formula, symmetry, system, functional, remark, result
KLiTlSb, R3m, "(11-20) surface, 7.1 Å film", HSE, -, surface energy σ 0.33 J m⁻²
YRhAuAg, Pmmm, "Hg-for-Au substitution, 1 in 8", HSE, doubtful, electronic DOS in a window of about ±0.4 eV centered on the Fermi energy 0.249 states/eV per atom
TaMoSi, P-62m, -, PET-OMat-S (machine-learned potential), -, modulus of rigidity (Hill average) 120.6 GPa; E_VRH 305.3 GPa; C11 384.4 GPa; C12 143.5 GPa; C13 150.0 GPa; C33 307.3 GPa
ScZn3AlO6, R3m, "neutral O monovacancy (site 6 of 6), 33-atom cell, from the pure elements", optB88-vdW, doubtful: it includes the strain energy of another functional's geometry, formation energy 5.99 eV
Nb4VW3, Cmmm, -, GGA-PBEsol, -, electronic DOS in a window of about ±0.4 eV centered on the Fermi energy 0.949 states/eV per atom; modulus of rigidity (Hill average) 58.51 GPa; E_VRH 161.9 GPa; highest Γ-point phonon frequency of the simulation cell 272.8 cm⁻¹; mixing enthalpy with respect to Cmmm V5W3 and Cmmm Nb5W3 27.20 meV/atom; Hill-averaged Poisson ratio 0.383
BaCuGa2, Cmcm, "(110) face, 7.8 Å film", HSE12s, -, E_vac − E_F 3.91 eV
Sc2GeTe, R-3m, "neutral Sc vacancy, 28-atom cell", r2SCAN+rVV10, -, electronic DOS in a window of about ±0.4 eV centered on the Fermi energy 0.327 states/eV per atom
AlB2-type TaB2, P6/mmm, -, DFT-LDA, -, electronic DOS in a window of about ±0.4 eV centered on the Fermi energy 0.309 states/eV per atom
Be2Hg2STe3, Pmm2, "vanadium-for-Be substitution (next to 4 Te), 1 in 8", r²SCAN, -, total spin magnetic moment of the cell 2.998 Bohr magnetons; maximum spin magnetic moment on a single atom 2.588 Bohr magnetons
W2SnS4Se2, Cm, "sheet, 1 layer", PET-MAD-S 1.6+D3(BJ) (machine-learned potential), -, formation enthalpy -0.49 eV/atom
Cs2RbK2CuSb2, R-3m, "neutral Rb monovacancy, 32-atom cell", revPBE0, -, total spin magnetic moment of the cell 1 Bohr magnetons; maximum spin magnetic moment on a single atom 0.075 Bohr magnetons
RhSbS3, -, sheet, HSE, -, electron affinity χ 4.47 eV
Pt8Ga, I4/mmm, -, r²SCAN, -, electronic DOS in a window of about ±0.2 eV centered on the Fermi energy 0.920 states/eV per atom
CoNi2, -, "(0001) film, about 12 Å thick ({111} on the underlying cubic axes)", GGA-PBEsol, -, E_vac − E_F 5.01 eV
MnIr2Co, I-4m2, -, r²SCAN, doubtful: it includes the strain energy of another functional's geometry, formation enthalpy -0.08 eV/atom
CdHg4Se3Te2, Imm2, "(100) face, 6.7 Å film", r²SCAN, -, average distance from each atom to its closest neighbor 2.671 Å; height difference between the highest and lowest nuclei in the film 5.100 Å; minimum distance between any two atoms 2.610 Å